Crystal; Symmetry; Case; Method; Remark; Result
ordered Hf0.2Zr0.8Zn; P4/mmm; +1.6% uniaxial strain along [100]; HSEsol+SOC; -; calculated bandgap energy 0.00 eV
VMoPd8; P4/m; -; SevenNet-0 (machine-learned potential); without LO-TO splitting; top zone-centre optical mode 186 cm-1
TaRh2Al; P4/mmm; -; PET-MAD-S 1.6 (machine-learned potential); without LO-TO splitting; top zone-centre optical mode 333 cm-1
InGa4AlN6; Pmm2; -; DFT (PBEsol); -; "strong optical absorption onset E_onset at 10 μm⁻¹ 3.019 eV; reflectivity R(λ = 589 nm) 20.24 %; refractive index at 589 nm 2.593; k at 589 nm 0.305; refractive index at 193 nm 2.640; k at 193 nm 1.370"
MgCd2SSe2; Cmc21; -; PET-OMat-S (machine-learned potential); -; average volume per atom 27.5 Å³ per atom
silver pyrosilicate (Ag6Si2O7); P2/c; +3% uniaxial strain along [010]; PBEsol+D3; -; calculated bandgap energy 0.23 eV
YIr2Ge2; P4/nmm; -; PET-OMat-S (machine-learned potential); -; "modulus of rigidity (Hill average) 46.24 GPa; E_VRH 126.5 GPa; C11 210.5 GPa; C12 128.9 GPa; C13 130.6 GPa; C33 235.6 GPa"
HfZr2Ni4Ge4; Immm; +0.5% uniaxial strain along [100]; HSE06 hybrid DFT; -; "electronic DOS in a window of about ±0.4 eV centered on the Fermi energy 0.298 states/eV per atom; strain energy per atom 0.262 meV atom⁻¹; uniaxial normal stress (compression negative) 1.127 GPa"